Simulation summary

Compound; Space group; Case; Theory; Remark; Result
the aqueous cleavage of the W-O bond of WO2(OH)-OWO2OH (a cluster model of WO3) by HF; -; no further explicit waters, etchant at 1 mol/L, a path on which the metal first binds the new group; ωB97M-V/C-PCM//B3LYP-D4; "this method missed its lab check; the change with temperature is unreliable; the metal has fewer neighbors than in many solids, so may react far more easily than its film; the metal may hold too few waters; ωB97M-V's barriers on metals are below measured ones; forms with a further bridge, which can be much lower, were left out"; log10 of the Eyring rate per bond in s⁻¹ (80 °C, 1 mol/L of etchant) 5.2
Si₄₄O₆₆ model of amorphous SiOₓ with x = 1.5; -; reaction Si-O + H2 → Si-H + H-O of one molecule with one Si-O bond, at one 1.62 Å bond picked as typical, with the attacked Si bonded to 3 O and 1 Si, and the leaving O to 2 Si at an angle of 148° to the bond; rev-vdW-DF2 on r²SCAN+rVV10 geometries; "barely checked against measurements; the glass is a bond-switching model; probably about 0.2 eV too low, to judge by coupled cluster on molecules"; "transition-state energy (relative to the free gas and the empty glass) 2.61 eV; activation barrier (from the molecule's lowest state beside the bond) 2.61 eV"
bare AlN(101̄0) surface; -; "C atom (bonded to H, 2 C and Ru; one of 5 alike) of adsorbed RuCp2 (with a ligand detached from its metal), coverage 1.08 per nm²"; r²SCAN on r²SCAN+rVV10 geometries; partly dissociated, with a bond stretched by over 18%; "Bader charge of C (ground state) -0.05 e; Bader charge of C (with the core hole, counting its charge) -1.18 e; adsorbate's gain of Bader electrons with the core hole (which overstates the charge transfer) 0.33; range of the initial-state C 1s shifts over the like atoms (highest less lowest) 0.23 eV"
beta-Si₃N₄; P6₃/m; Ti dopant on a Si site neighboring a Mg dopant on a Si site (TiSi–MgSi), charge -1, C1 symmetry, local vibrational mode: the 2nd highest of 4, mostly of atoms other than the defect's Mg; RPBE at r²SCAN's lattice; may lie within the host's longitudinal optical band; harmonic wavenumber 1126 cm-1